Relaxed structures from a DFT study of interstitial Al at the C core of the 90° Shockley partial in SiC (F-43m)

They can include metastable forms and reference structures, such as a clean host or a free molecule. Learned potentials proposed many of the starting structures, and made any amorphous part.

The defect in the dipole's cell (AlC288Si288, charge +1), relaxed in r2SCAN:
577
Lattice="15.0888 -15.1411 0.0158 16.9147 15.1411 -0.0209 0 0 12.3218" pbc="T T T"
C 15.721 -12.93 0.023
Si 17.47 -12.289 0.02
C 12.066 -10.415 0.019
C 17.401 -10.402 0.012
Si 13.849 -9.779 0.017
C 8.451 -7.877 0.021
C 13.824 -7.885 0.01
Si 15.607 -7.26 0.007
Si 10.25 -7.235 0.007
Si 22.668 -4.811 0.008
Si 6.604 -4.697 0.017
C 27.835 -2.881 0.033
C 6.529 -2.808 0.012
Si 2.885 -2.199 0.022
C 2.633 -0.312 0.043
C 14.278 -0.315 -0.002
C 29.373 -0.328 0
Si 0.833 0.319 0.02
Si 27.562 0.271 0.013
Si 6.06 0.359 0.023
C 21.767 2.07 0.002
C 27.284 2.169 0.011
Si 29.071 2.83 0.007
Si 12.824 2.904 -0.004
C 18.158 4.725 -0.004
C 23.564 4.723 0.013
C 12.869 4.771 0.002
Si 19.952 5.343 0.001
Si 14.63 5.382 0
Si 25.383 5.352 0.003
C 19.973 7.24 0.003
C 9.342 7.252 -0.009
C 14.639 7.26 0.006
Si 11.101 7.873 0.016
Si 16.403 7.889 0.002
Si 21.758 7.884 0.009
C 11.073 9.747 0.041
C 16.368 9.775 0.005
C 21.735 9.783 0.002
Si 12.823 10.38 0.016
Si 18.134 10.406 0.001
C 18.041 12.294 -0.001
Si 14.475 12.92 0.004
Si 24.383 -2.283 0.097
Si 10.909 0.505 0.136
C 24.419 -0.433 0.228
Si 23.246 0.647 0.95
Si 8.814 0.508 1.169
C 20.039 -10.367 1.532
C 16.49 -7.889 1.547
C 21.781 -7.878 1.533
Si 18.258 -7.26 1.542
Si 23.552 -7.282 1.544
C 12.961 -5.353 1.549
C 18.275 -5.38 1.539
C 23.542 -5.426 1.547
Si 20.044 -4.774 1.537
Si 9.367 -4.662 1.512
Si 14.763 -4.733 1.545
C 20.101 -2.891 1.529
C 14.862 -2.84 1.544
C 9.408 -2.735 1.451
Si 21.864 -2.314 1.533
Si 11.331 -2.151 1.526
Si 16.671 -2.213 1.535
C 21.896 -0.422 1.453
C 16.905 -0.324 1.521
Si 18.714 0.296 1.502
Si 30.219 0.311 1.546
C 3.271 2.226 1.542
C 13.647 2.222 1.536
C 18.966 2.183 1.516
C 8.453 2.322 1.467
Si 20.794 2.789 1.546
Si 4.992 2.903 1.521
Si 15.423 2.851 1.534
Si 10.202 2.952 1.522
C 15.497 4.738 1.538
C 20.856 4.689 1.532
C 26.258 4.666 1.549
C 10.223 4.802 1.534
Si 6.704 5.404 1.506
Si 11.99 5.392 1.539
Si 17.275 5.367 1.536
C 11.989 7.258 1.549
C 17.294 7.256 1.541
Si 13.75 7.882 1.545
Si 19.074 7.886 1.541
C 19.047 9.781 1.542
Si 15.469 10.399 1.545
Si 20.825 10.427 1.542
C 15.382 12.286 1.542
Si 17.125 12.928 1.538
C 16.921 14.82 1.536
C 13.071 -12.934 1.568
Si 14.834 -12.296 1.565
C 14.748 -10.407 1.557
Si 11.157 -9.797 1.562
Si 16.515 -9.775 1.552
C 11.134 -7.886 1.552
Si 12.935 -7.253 1.552
Si 7.549 -7.232 1.565
C 7.551 -5.303 1.553
Si 25.282 -4.774 1.604
C 3.833 -2.818 1.565
Si 26.996 -2.27 1.601
Si 5.616 -2.147 1.575
C 26.937 -0.415 1.617
C 5.349 -0.26 1.62
C 11.748 -0.3 1.586
Si 3.496 0.341 1.574
Si 13.488 0.33 1.554
C 24.385 2.09 1.598
Si 26.365 2.75 1.553
Si 22.658 5.328 1.571
C 22.672 7.244 1.551
C 13.717 9.76 1.551
C 25.238 -2.871 1.665
Al 25.127 0.001 2.094
C 9.09 -0.278 2.893
Si 8.6 -2.105 3.024
Si 21.281 0.256 3.029
Si 7.584 2.95 3.017
C 7.586 4.805 3.041
C 15.73 -12.929 3.106
Si 17.479 -12.288 3.103
C 12.072 -10.41 3.102
C 17.404 -10.404 3.092
Si 13.854 -9.775 3.097
Si 19.158 -9.763 3.083
C 8.445 -7.892 3.1
C 13.829 -7.884 3.091
C 19.134 -7.891 3.081
Si 15.611 -7.257 3.087
Si 20.897 -7.277 3.076
Si 10.24 -7.232 3.09
C 15.638 -5.368 3.083
C 20.898 -5.419 3.076
C 10.255 -5.306 3.074
Si 22.662 -4.848 3.081
Si 12.077 -4.705 3.089
Si 17.42 -4.742 3.08
Si 6.654 -4.64 3.099
C 22.657 -3.018 3.069
C 17.511 -2.854 3.076
C 27.873 -2.902 3.124
C 12.155 -2.806 3.095
C 6.65 -2.674 3.098
Si 2.879 -2.201 3.1
Si 14.009 -2.192 3.088
Si 19.294 -2.236 3.074
C 2.644 -0.31 3.1
C 14.278 -0.307 3.108
C 19.494 -0.347 3.065
C 29.45 -0.33 3.117
Si 0.85 0.32 3.094
Si 10.859 0.349 3.089
Si 16.079 0.322 3.082
Si 27.676 0.283 3.117
C 21.658 2.138 3.088
C 11.016 2.24 3.057
C 16.283 2.21 3.07
C 27.297 2.175 3.101
C 5.83 2.351 3.073
Si 18.082 2.837 3.067
Si 29.081 2.841 3.088
Si 12.789 2.86 3.071
C 12.848 4.742 3.077
C 18.162 4.73 3.071
C 23.556 4.653 3.117
Si 25.361 5.323 3.097
Si 9.347 5.407 3.069
Si 14.619 5.367 3.077
Si 19.957 5.351 3.078
C 14.631 7.249 3.083
C 9.342 7.263 3.075
C 19.981 7.255 3.078
Si 11.106 7.869 3.088
Si 16.399 7.883 3.082
Si 21.774 7.902 3.087
C 11.088 9.735 3.107
C 16.365 9.77 3.085
C 21.766 9.823 3.081
Si 12.838 10.368 3.101
Si 18.131 10.403 3.082
C 18.037 12.292 3.08
Si 14.504 12.914 3.093
Si 6.022 0.501 3.222
Si 23.533 2.721 3.181
Si 24.337 -2.364 3.289
C 23.892 -0.572 3.812
Si 8.111 0.511 4.254
C 22.312 -0.498 4.369
Si 14.836 -12.294 4.649
C 14.749 -10.405 4.639
C 20.037 -10.364 4.632
Si 11.163 -9.777 4.641
Si 16.517 -9.773 4.633
C 11.144 -7.873 4.629
C 16.493 -7.887 4.627
C 21.782 -7.879 4.616
Si 18.262 -7.257 4.621
Si 23.55 -7.281 4.631
Si 7.546 -7.235 4.641
Si 12.939 -7.247 4.629
C 12.967 -5.353 4.623
C 18.284 -5.377 4.619
C 23.547 -5.425 4.632
C 7.55 -5.307 4.637
Si 20.056 -4.771 4.615
Si 9.364 -4.665 4.627
Si 14.768 -4.731 4.623
C 20.126 -2.895 4.609
C 3.815 -2.836 4.634
C 14.87 -2.842 4.621
C 9.4 -2.737 4.621
Si 21.897 -2.326 4.596
Si 16.676 -2.208 4.616
Si 5.582 -2.148 4.636
C 26.794 -0.378 4.593
C 16.907 -0.321 4.617
Si 13.421 0.343 4.643
Si 18.7 0.31 4.6
Si 30.254 0.315 4.647
C 3.265 2.226 4.633
C 13.634 2.225 4.615
C 18.942 2.2 4.608
C 8.444 2.322 4.551
Si 15.419 2.849 4.611
Si 20.767 2.816 4.615
Si 4.988 2.908 4.626
Si 10.197 2.906 4.595
C 15.494 4.737 4.617
C 20.842 4.713 4.619
C 26.29 4.711 4.631
C 10.219 4.773 4.604
Si 22.651 5.332 4.641
Si 6.705 5.4 4.592
Si 11.984 5.38 4.618
Si 17.274 5.365 4.615
C 22.668 7.249 4.627
C 11.986 7.25 4.627
C 17.292 7.253 4.621
Si 13.75 7.872 4.627
Si 19.072 7.882 4.621
C 13.722 9.744 4.635
C 19.042 9.774 4.621
Si 15.473 10.392 4.63
Si 20.819 10.418 4.62
C 15.392 12.279 4.633
Si 17.135 12.927 4.628
C 16.956 14.822 4.632
C 13.071 -12.933 4.655
Si 25.31 -4.83 4.68
C 25.299 -2.988 4.733
Si 26.984 -2.28 4.65
Si 11.287 -2.153 4.65
C 5.175 -0.286 4.689
C 11.565 -0.268 4.692
Si 3.434 0.332 4.661
C 24.579 2.128 4.723
Si 26.366 2.811 4.654
Si 25.025 0.242 4.996
C 7.832 -0.286 5.963
Si 21.488 0.256 6.006
Si 19.319 -2.226 6.138
Si 8.32 -2.139 6.096
C 19.608 -0.341 6.082
Si 16.067 0.324 6.145
Si 27.596 0.26 6.14
C 21.689 2.155 6.119
C 5.882 2.254 6.15
Si 18.072 2.843 6.146
Si 7.594 2.935 6.103
C 7.584 4.79 6.126
Si 9.348 5.388 6.144
C 15.73 -12.927 6.192
Si 17.475 -12.285 6.185
C 12.064 -10.414 6.182
C 17.405 -10.398 6.174
Si 13.848 -9.777 6.179
Si 19.157 -9.744 6.165
C 8.446 -7.884 6.181
C 13.826 -7.883 6.171
C 19.141 -7.87 6.162
Si 15.611 -7.255 6.168
Si 20.91 -7.257 6.157
Si 10.244 -7.239 6.17
C 15.64 -5.364 6.164
C 20.928 -5.382 6.157
C 10.27 -5.33 6.154
Si 22.701 -4.788 6.169
Si 6.603 -4.697 6.176
Si 12.086 -4.715 6.163
Si 17.426 -4.737 6.158
C 22.757 -2.9 6.16
C 27.857 -2.915 6.191
C 6.529 -2.807 6.173
C 12.185 -2.824 6.16
C 17.524 -2.847 6.152
Si 2.889 -2.2 6.188
Si 14.018 -2.197 6.159
C 2.646 -0.312 6.216
C 14.275 -0.312 6.16
C 29.392 -0.339 6.168
Si 0.853 0.32 6.202
Si 6.06 0.359 6.185
C 16.273 2.213 6.152
C 27.286 2.156 6.185
C 11.073 2.35 6.151
Si 23.548 2.758 6.203
Si 29.066 2.832 6.176
Si 12.823 2.905 6.156
C 18.154 4.732 6.157
C 23.554 4.68 6.179
C 12.867 4.773 6.161
Si 25.359 5.333 6.169
Si 14.63 5.382 6.161
Si 19.949 5.352 6.16
C 9.343 7.243 6.151
C 19.97 7.247 6.163
C 14.638 7.258 6.168
Si 11.107 7.853 6.177
Si 16.403 7.886 6.165
Si 21.758 7.885 6.166
C 11.087 9.713 6.205
C 16.37 9.771 6.17
C 21.735 9.784 6.161
Si 12.834 10.355 6.175
Si 18.135 10.403 6.166
C 18.046 12.291 6.168
Si 14.487 12.905 6.17
Si 24.533 -2.323 6.312
Si 10.907 0.505 6.296
C 25.086 -0.501 6.785
Si 8.813 0.507 7.329
C 26.602 -0.493 7.528
C 9.408 -2.734 7.612
C 22.144 -0.389 7.588
Si 18.733 0.308 7.635
C 8.452 2.321 7.629
C 13.07 -12.936 7.729
Si 14.832 -12.296 7.727
C 14.748 -10.407 7.718
C 20.038 -10.369 7.693
Si 11.141 -9.802 7.72
Si 16.515 -9.773 7.713
C 11.133 -7.887 7.713
C 16.494 -7.886 7.707
C 21.779 -7.884 7.694
Si 12.932 -7.254 7.712
Si 18.263 -7.254 7.702
Si 23.548 -7.296 7.703
Si 7.548 -7.229 7.721
C 12.962 -5.353 7.709
C 18.287 -5.372 7.698
C 23.542 -5.449 7.706
C 7.551 -5.3 7.713
Si 20.061 -4.76 7.695
Si 9.367 -4.661 7.672
Si 14.765 -4.731 7.704
C 20.137 -2.874 7.682
C 3.834 -2.819 7.729
C 14.865 -2.837 7.703
Si 21.911 -2.281 7.681
Si 26.968 -2.331 7.736
Si 11.329 -2.151 7.686
Si 16.677 -2.207 7.688
Si 5.618 -2.147 7.738
C 11.745 -0.299 7.746
C 16.913 -0.319 7.674
Si 3.502 0.341 7.743
Si 13.483 0.332 7.713
Si 30.196 0.31 7.711
C 3.274 2.226 7.706
C 13.646 2.224 7.698
C 18.957 2.196 7.677
Si 26.283 2.726 7.717
Si 20.79 2.801 7.674
Si 4.993 2.902 7.683
Si 10.202 2.95 7.684
Si 15.422 2.854 7.696
C 15.496 4.74 7.701
C 20.85 4.703 7.696
C 26.251 4.664 7.704
C 10.223 4.799 7.696
Si 22.655 5.333 7.714
Si 6.703 5.4 7.667
Si 11.99 5.386 7.703
Si 17.275 5.367 7.699
C 11.99 7.249 7.717
C 17.294 7.256 7.706
C 22.67 7.251 7.707
Si 13.749 7.877 7.712
Si 19.075 7.884 7.705
C 13.715 9.754 7.721
C 19.048 9.778 7.708
Si 15.467 10.394 7.712
Si 20.826 10.426 7.703
C 15.378 12.279 7.711
Si 17.12 12.926 7.706
C 16.907 14.818 7.706
Si 25.291 -4.84 7.778
C 5.353 -0.26 7.785
C 24.384 2.107 7.785
C 25.262 -2.998 7.86
Si 23.888 0.233 7.976
C 9.089 -0.277 9.054
Si 21.308 0.25 9.114
Si 19.156 -9.765 9.243
C 19.132 -7.892 9.241
Si 15.609 -7.259 9.246
Si 20.895 -7.281 9.235
Si 10.241 -7.229 9.248
C 15.638 -5.369 9.242
C 20.897 -5.423 9.235
C 10.256 -5.304 9.235
Si 22.663 -4.858 9.235
Si 12.077 -4.704 9.248
Si 17.421 -4.742 9.236
C 22.664 -3.033 9.216
C 17.514 -2.853 9.228
Si 14.008 -2.191 9.244
Si 19.299 -2.235 9.214
Si 8.6 -2.105 9.185
C 19.512 -0.342 9.189
C 29.291 -0.335 9.209
Si 16.072 0.323 9.228
Si 27.423 0.263 9.176
C 21.665 2.14 9.232
C 11.016 2.24 9.219
C 16.286 2.211 9.234
C 27.262 2.164 9.233
C 5.831 2.35 9.235
Si 18.087 2.839 9.223
Si 29.053 2.821 9.235
Si 7.584 2.948 9.178
Si 12.788 2.86 9.234
C 12.847 4.741 9.243
C 18.163 4.729 9.237
C 7.585 4.802 9.202
Si 19.96 5.344 9.239
Si 25.362 5.334 9.245
Si 9.346 5.402 9.231
Si 14.618 5.368 9.242
C 9.34 7.255 9.238
C 19.984 7.25 9.246
Si 16.398 7.882 9.247
Si 21.774 7.905 9.244
C 21.767 9.824 9.242
Si 18.13 10.402 9.246
C 18.035 12.29 9.243
Si 14.467 12.916 9.244
C 15.728 -12.929 9.266
Si 17.477 -12.289 9.264
C 12.06 -10.422 9.258
C 17.402 -10.405 9.253
Si 13.845 -9.782 9.255
C 8.446 -7.884 9.26
C 13.825 -7.888 9.25
Si 6.655 -4.639 9.259
C 27.84 -2.893 9.29
C 12.155 -2.805 9.255
C 6.651 -2.674 9.26
Si 2.876 -2.202 9.263
C 2.638 -0.311 9.263
C 14.274 -0.307 9.263
Si 0.84 0.32 9.254
Si 10.859 0.349 9.25
Si 23.537 2.773 9.296
C 23.549 4.689 9.273
C 14.63 7.25 9.25
Si 11.106 7.855 9.262
C 11.085 9.711 9.291
C 16.364 9.769 9.25
Si 12.824 10.366 9.267
Si 24.34 -2.344 9.386
Si 6.025 0.5 9.385
C 23.804 -0.5 9.77
Si 8.112 0.512 10.417
C 22.234 -0.541 10.49
Si 21.869 -2.372 10.729
Si 18.67 0.303 10.715
C 8.444 2.322 10.713
C 13.053 -12.938 10.8
Si 14.824 -12.302 10.802
C 14.742 -10.412 10.797
C 20.035 -10.367 10.793
Si 11.167 -9.775 10.796
Si 16.511 -9.778 10.793
C 11.145 -7.871 10.789
C 16.487 -7.892 10.788
C 21.778 -7.883 10.777
Si 18.256 -7.264 10.781
Si 23.546 -7.283 10.791
Si 7.549 -7.23 10.799
Si 12.939 -7.248 10.789
C 12.967 -5.353 10.783
C 18.273 -5.385 10.778
C 23.534 -5.428 10.795
C 7.552 -5.304 10.799
Si 20.043 -4.787 10.771
Si 25.285 -4.806 10.837
Si 9.365 -4.663 10.787
Si 14.766 -4.734 10.781
C 20.099 -2.909 10.759
C 3.815 -2.838 10.795
C 14.867 -2.844 10.777
C 9.401 -2.736 10.782
Si 26.936 -2.255 10.819
Si 11.288 -2.153 10.811
Si 16.67 -2.214 10.767
Si 5.581 -2.148 10.797
C 26.722 -0.361 10.77
C 16.892 -0.325 10.76
Si 3.433 0.332 10.819
Si 13.423 0.342 10.803
Si 30.168 0.309 10.766
C 3.264 2.225 10.793
C 13.636 2.224 10.778
C 18.959 2.188 10.772
C 24.581 2.177 10.83
Si 15.421 2.848 10.773
Si 20.792 2.786 10.751
Si 26.372 2.821 10.786
Si 4.987 2.907 10.786
Si 10.197 2.906 10.758
C 15.495 4.735 10.78
C 20.856 4.688 10.794
C 26.294 4.72 10.785
C 10.219 4.773 10.767
Si 6.703 5.398 10.753
Si 11.984 5.38 10.785
Si 17.275 5.363 10.778
Si 22.65 5.356 10.786
C 11.986 7.249 10.799
C 17.293 7.251 10.784
C 22.667 7.26 10.789
Si 13.747 7.877 10.792
Si 19.073 7.88 10.784
C 13.714 9.755 10.801
C 19.043 9.772 10.783
Si 15.465 10.4 10.789
Si 20.82 10.417 10.782
C 15.374 12.289 10.785
Si 17.118 12.93 10.781
C 16.903 14.822 10.767
C 25.239 -2.943 10.886
C 5.174 -0.287 10.85
C 11.567 -0.268 10.854
Si 24.943 0.275 10.973
C 7.832 -0.286 12.125
Si 21.289 0.139 12.084
C 19.498 -0.374 12.222
Si 19.152 -9.749 12.325
C 19.132 -7.879 12.323
Si 20.899 -7.268 12.317
C 15.632 -5.37 12.325
C 20.903 -5.402 12.319
C 10.272 -5.328 12.315
Si 12.088 -4.715 12.324
Si 17.414 -4.75 12.319
C 17.501 -2.861 12.311
C 22.671 -2.949 12.319
C 12.186 -2.824 12.321
Si 19.283 -2.264 12.294
Si 14.019 -2.199 12.32
Si 8.321 -2.139 12.258
Si 16.069 0.32 12.303
C 16.279 2.208 12.312
C 5.882 2.255 12.31
C 11.073 2.35 12.313
Si 18.079 2.836 12.308
Si 7.594 2.936 12.265
Si 23.626 2.866 12.283
C 7.584 4.793 12.288
Si 9.348 5.394 12.306
